Simulation summary

r2SCAN+rVV10 run on Ba2CaIr [#71] finished: position of the reflectivity dip = 530 nm, minimum reflectance of the dip = 37 %
r²SCAN run on ScNi4Al [#216] finished: position of the reflectivity dip = 410 nm, minimum reflectance of the dip = 46 %
r²SCAN run on Y2GeSi [P21/m] finished: position of the reflectivity dip = 570 nm, minimum reflectance of the dip = 40 %
r²SCAN run on Mg8Ir2Pt [#71] finished: position of the reflectivity dip = 400 nm, minimum reflectance of the dip = 51 %
r²SCAN run on YScCTe [#186] finished: position of the reflectivity dip = 450 nm, minimum reflectance of the dip = 29 %
r²SCAN run on Sc2Zn4Al3 [Cmce] finished: position of the reflectivity dip = 400 nm, minimum reflectance of the dip = 53 %
r2SCAN+rVV10 run on CaLa4P5 [Immm] finished: position of the reflectivity dip = 440 nm, minimum reflectance of the dip = 26 %
r²SCAN run on Sr2Ag6Ga3 [#167] finished: position of the reflectivity dip = 420 nm, minimum reflectance of the dip = 55 %
r²SCAN run on Tb2BiO2 [#139] finished: position of the reflectivity dip = 510 nm, minimum reflectance of the dip = 9 %
r²SCAN run on LiLa2Al3 [#166] finished: position of the reflectivity dip = 700 nm, minimum reflectance of the dip = 61 %
r²SCAN run on Fe2IrSi [#99] finished: position of the reflectivity dip = 450 nm, minimum reflectance of the dip = 47 %
r²SCAN run on Ba2MgPd2 [C2/m] finished: position of the reflectivity dip = 450 nm, minimum reflectance of the dip = 40 %
r²SCAN run on NbNiRhPt [I-4m2] finished: position of the reflectivity dip = 740 nm, minimum reflectance of the dip = 52 %
r²SCAN run on Mg3NiRh2Sn3 [#189] finished: position of the reflectivity dip = 480 nm, minimum reflectance of the dip = 42 %
r²SCAN run on Ti2WZn [#123] finished: position of the reflectivity dip = 550 nm, minimum reflectance of the dip = 50 %
r²SCAN run on ZnAl7 [Fm-3m] finished: position of the reflectivity dip = 700 nm, minimum reflectance of the dip = 77 %
r²SCAN run on GdMg [#123] finished: position of the reflectivity dip = 540 nm, minimum reflectance of the dip = 44 %
r²SCAN run on Y3Pt8Zn [#160] finished: position of the reflectivity dip = 660 nm, minimum reflectance of the dip = 50 %
r²SCAN run on La4Pt3 [#167] finished: position of the reflectivity dip = 460 nm, minimum reflectance of the dip = 21 %
r²SCAN run on Sc5Se4S [#87] finished: position of the reflectivity dip = 430 nm, minimum reflectance of the dip = 9 %
r²SCAN run on LaAg4Al2 [#139] finished: position of the reflectivity dip = 720 nm, minimum reflectance of the dip = 54 %
r²SCAN run on Sc2MgSi2 [P4/mbm] finished: position of the reflectivity dip = 410 nm, minimum reflectance of the dip = 43 %
r²SCAN run on Zr8Zn [#139] finished: position of the reflectivity dip = 520 nm, minimum reflectance of the dip = 52 %
r²SCAN run on Zr4ZnAlC2 [P-6m2] finished: position of the reflectivity dip = 560 nm, minimum reflectance of the dip = 36 %